compound & space group & method & result \\
\hline
Na$_{3}$Ga$_{3}$As$_{4}$O$_{12}$ & F-43c & r²SCAN & ΔH$_{f}$ -1.7 eV/atom \\
silver molybdate & Fd-3m & r²SCAN+U & incompressibility 84 GPa \\